Calculated properties

At the PBEsol level, Sr4Hf2ZrSnO12 (P2/m) shows an enthalpy of mixing ΔH_mix from the Pmna end members Sr2HfZrO6 and Sr2HfSnO6 of -6.207 meV/atom.